Calculated properties

* Ba5Mo2O10 (Cc), (010) surface, ending in half a plane of Ba4O2 over O: r2SCAN+U scalar surface stress ½ Tr f (positive if tensile) 0.6 N/m
* trigonal GaInMgF₆(112̄0) surface (#149), terminated by F over F and F, from the bulk band edges: r²SCAN electron affinity χ 2.4 eV
* Ca₀.₃₅Sr₀.₆₅MoO₄ (#88), random solid solution: HSE06 computed bandgap 5.1 eV
* tetragonal strontium titanium trioxide (#140), interstitial bromine diffusion, 1+ charge state: HSE06 (remark: The lowest form's or the saddle's largest moves, in the smaller cell and then in HSE06, add up to over 0.8 Å, so HSE06's value is less sure) 3D migration barrier 1.38 eV
* AgNi(CO3)2 (C2/c), (11-1) surface, ending in O over O and Ag: r2SCAN+U outward relaxation of surface O atoms relative to the slab center 0.41 Å
* hexagonal W₃Te₂Se₄ (#187), Te(W), Wyckoff position 1a (0, 0, 0): r2SCAN+rVV10 with HSE06 band edges (remark: further charges may be stable) number of unpaired spins in charge state -1 1
* tetragonal TiHfBa₂O₆ (#99), K(Ba), under the most favorable growth conditions for the defect: r2SCAN with HSE06 band edges (remark: further charges may be stable) formation energy with the Fermi level at midgap -0.25 eV
* orthorhombic tritantalum pentanitride, Ru(Ta), 8f site at (0, 0.13, 0.56), in equilibrium with the host's decomposition products: r2SCAN with HSE06 band edges defect formation energy at the valence band maximum (q = -3) 9.48 eV